Simulation summary

According to ωB97X-D3(BJ), the protonolysis reaction SiH2Cl2(g) + HCOOH(g) → SiH2ClOCHO(g) + HCl(g) has an entropy of reaction at 298 K and 1 bar of -17.5 J/(mol K) and a zero-point energy correction to the reaction enthalpy of -10.6 kJ mol⁻¹. At the ωB97X-D3(BJ) level, the metathesis reaction CuCl + Al(C2H5)3 → Cu(C2H5) + Al(C2H5)2Cl in the gas phase shows an entropy of reaction at 298 K and 1 bar of 13.9 J/(mol K) and a zero-point energy correction to the reaction enthalpy of 2.0 kJ mol⁻¹. At the ωB97X-D3(BJ) level, the gas-phase ligand exchange Pt(MeCp)(CH3)3 + BH3 → PtH(MeCp)(CH3)2 + BH2CH3 shows an entropy of reaction at 298 K and 1 bar of 23.0 J/(mol K) and a zero-point energy correction to the reaction enthalpy of 3.6 kJ mol⁻¹. At the ωB97X-D3(BJ) level, the reaction MoO2F2(g) + Si2H6(g) → MoO2(SiH3)F(g) + SiH3F(g) (remark: a species has a lower, rearranged form) shows an entropy of reaction at 298 K and 1 bar of 13.4 J/(mol K) and a zero-point energy correction to the reaction enthalpy of 1.5 kJ mol⁻¹. According to ωB97X-D3(BJ), the gas-phase insertion SiCl(CH3)3 + SiCl2 → CH3SiCl(CH3)SiCl2CH3 has an entropy of reaction at 298 K and 1 bar of -155.7 J/(mol K) and a zero-point energy correction to the reaction enthalpy of 6.0 kJ mol⁻¹. At the ωB97X-D3(BJ) level, the gas-phase reaction Si(CH3)3(N(CH3)2) + Si(OH)(OSiH3)3 → Si(CH3)3(OSi(OSiH3)3) + HN(CH3)2 (second reactant: a molecular model of a lone silanol; surface modeled: silica) shows an entropy of reaction at 298 K and 1 bar of -29.6 J/(mol K) and a zero-point energy correction to the reaction enthalpy of 4.8 kJ mol⁻¹. According to ωB97X-D3(BJ), the metathesis reaction SiF4 + SiH2Cl2 → SiClF3 + SiH2ClF in the gas phase has an entropy of reaction at 298 K and 1 bar of 17.4 J/(mol K) and a zero-point energy correction to the reaction enthalpy of -0.4 kJ mol⁻¹. At the ωB97X-D3(BJ) level, the vapor-phase oxidative addition (OA) step MoBr4 + SiH4 → MoH(SiH3)Br4 (remark: a species has a lower, rearranged form) shows an entropy of reaction at 298 K and 1 bar of -137.0 J/(mol K) and a zero-point energy correction to the reaction enthalpy of 9.5 kJ mol⁻¹. According to ωB97X-D3(BJ), the gas-phase reaction MoO2Br2 + Si(NH2)(OSiH3)3 → MoO2(NH2)Br + SiBr(OSiH3)3 (second reactant: a molecular model of an amino group on oxide; surface modeled: silicon oxynitride) has an entropy of reaction at 298 K and 1 bar of 0.3 J/(mol K) and a zero-point energy correction to the reaction enthalpy of -0.7 kJ mol⁻¹. At the ωB97X-D3(BJ) level, the protonolysis reaction TiF4(g) + H2O2(g) → Ti(OOH)F3(g) + HF(g) shows an entropy of reaction at 298 K and 1 bar of -4.4 J/(mol K) and a zero-point energy correction to the reaction enthalpy of -4.7 kJ mol⁻¹. According to ωB97X-D3(BJ), the gas-phase ligand exchange RuCp2 + AlH3 → RuHCp + AlH2Cp has an entropy of reaction at 298 K and 1 bar of 78.0 J/(mol K) and a zero-point energy correction to the reaction enthalpy of -1.7 kJ mol⁻¹. According to ωB97X-D3(BJ), the abstraction reaction ZnCl2 + SiH3 → ZnCl + SiH3Cl in the gas phase has an entropy of reaction at 298 K and 1 bar of 3.9 J/(mol K) and a zero-point energy correction to the reaction enthalpy of 9.1 kJ mol⁻¹. According to ωB97X-D3(BJ), the gas-phase abstraction Ru(C6H6)(chd) + NH2 → Ru(cyclo[CH2CHCHCHCHCH])(C6H6) + NH3 (chd: 1,3-cyclohexadiene) has an entropy of reaction at 298 K and 1 bar of 4.3 J/(mol K) and a zero-point energy correction to the reaction enthalpy of 3.6 kJ mol⁻¹. At the ωB97X-D3(BJ) level, the gas-phase oxidative addition WCp2 + CH4 → WH(CH3)Cp2 shows an entropy of reaction at 298 K and 1 bar of -168.3 J/(mol K) and a zero-point energy correction to the reaction enthalpy of 10.5 kJ mol⁻¹. At the ωB97X-D3(BJ) level, the gas-phase oxidative addition Rh(acac)(CO) + N2H4 → Rh(acac)(NH2)2(CO) (acac: acetylacetonate) shows an entropy of reaction at 298 K and 1 bar of -160.9 J/(mol K) and a zero-point energy correction to the reaction enthalpy of -1.8 kJ mol⁻¹. At the ωB97X-D3(BJ) level, the addition MoO2Cl2(g) + HCHO(g) → Mo(HCOO)(OH)Cl2(g) shows an entropy of reaction at 298 K and 1 bar of -140.2 J/(mol K) and a zero-point energy correction to the reaction enthalpy of 10.9 kJ mol⁻¹. According to ωB97X-D3(BJ), the gas-phase ligand exchange HfF4 + AlCl3 → HfClF3 + AlCl2F has an entropy of reaction at 298 K and 1 bar of 20.1 J/(mol K) and a zero-point energy correction to the reaction enthalpy of 0.5 kJ mol⁻¹. At the ωB97X-D3(BJ) level, the gas-phase reaction HfCl4 + Si(OH)(OSiH3)3 → Hf(OH)Cl3 + SiCl(OSiH3)3 (second reactant: a molecular model of a lone silanol; surface modeled: silica) shows an entropy of reaction at 298 K and 1 bar of 19.6 J/(mol K) and a zero-point energy correction to the reaction enthalpy of -3.5 kJ mol⁻¹. According to ωB97X-D3(BJ), the vapor-phase oxidative addition (OA) step Rh(CH2CHCH2)(CO)2 + NH3 → RhH(CH2CHCH2)(NH2)(CO)2 (remark: a species has a lower, rearranged form) has an entropy of reaction at 298 K and 1 bar of -149.4 J/(mol K) and a zero-point energy correction to the reaction enthalpy of 3.1 kJ mol⁻¹. According to ωB97X-D3(BJ), the gas-phase reaction CH3CH2SH + SiH(NH2)3 → H2 + Si(NH2)3(SCH2CH3) (second reactant: a molecular model of a hydride on nitride; surface modeled: silicon nitride) has an entropy of reaction at 298 K and 1 bar of -60.0 J/(mol K) and a zero-point energy correction to the reaction enthalpy of -11.9 kJ mol⁻¹. According to ωB97X-D3(BJ), the gas-phase reaction Si(CH3)3(OCH3) + SiH3OH → Si(CH3)3(OSiH3) + CH3OH (second reactant: a molecular model of a lone silanol, in its smallest model; surface modeled: silica) has an entropy of reaction at 298 K and 1 bar of 5.0 J/(mol K) and a zero-point energy correction to the reaction enthalpy of 1.8 kJ mol⁻¹. According to ωB97X-D3(BJ), the reaction Co(CH2CHCH2)(CO)3(g) + SiH4(g) → Co(SiH3)(CO)3(g) + CH3CHCH2(g) has an entropy of reaction at 298 K and 1 bar of 57.9 J/(mol K) and a zero-point energy correction to the reaction enthalpy of 4.2 kJ mol⁻¹. At the ωB97X-D3(BJ) level, the metathesis reaction MoBr4 + Si2H6 → MoHBr3 + SiH3SiH2Br in the gas phase shows an entropy of reaction at 298 K and 1 bar of 34.2 J/(mol K) and a zero-point energy correction to the reaction enthalpy of -0.4 kJ mol⁻¹. According to ωB97X-D3(BJ), the gas-phase reaction Mo(cyclo[CH2CHCHCHCHCHCH])(CO)2 + SiH3OH → MoH(cyclo[CH2CHCHCHCHCHCH])(OSiH3)(CO)2 (second reactant: a molecular model of a lone silanol, in its smallest model; surface modeled: silica) has an entropy of reaction at 298 K and 1 bar of -170.7 J/(mol K) and a zero-point energy correction to the reaction enthalpy of -0.4 kJ mol⁻¹.